First-principles data

Task: estimate the r²SCAN+D3(BJ) result for 2H-SnS2 ((0001) biaxial strain, ε = -1.6%).
Answer: energy relative to the unstrained cell 6.428 meV/atom and mean in-plane stress, positive in tension -2.799 GPa

Q: What does MACE-MPA-0 (machine-learned potential) give for Pb4Sn3Se7 (R-3m) (R-3m configuration, 29% heteroatomic pairs)?
A: The volume is 29 Å³ per atom.

Q: What does MACE-MPA-0 (machine-learned potential) give for Ba2SrHf3O9 (Pmm2) (remark: without LO-TO splitting)?
A: The highest zone-center phonon frequency is 785 cm⁻¹.

Q: What does PBEsol give for SrCaRu2O6 (P4/mmm) (remark: doubtful: it includes the strain energy of another functional's geometry)?
A: The formation energy is -1.8 eV per atom.